Computed values

According to r2SCAN, antimony in place of an tungsten atom in amorphous W64B20N16 (averaged over sites) (remark: not checked against measurements; a learned potential made the glass; other atoms move most in some hops; some hops don't start from their lowest state; only 2 sites gave a value; sites were chosen for an easy hop of the host's atom) has a vacancy-mediated migration barrier into an adjacent W vacancy of 0.20 eV.
According to PBEsol on r2SCAN geometries, phosphorus in place of an tungsten atom in amorphous W50Si20N30 (averaged over sites) (remark: not checked against measurements; a learned potential made the glass; some hops don't start from their lowest state; sites were chosen for an easy hop of the host's atom) has a vacancy-mediated migration barrier into an adjacent W vacancy of 0.75 eV.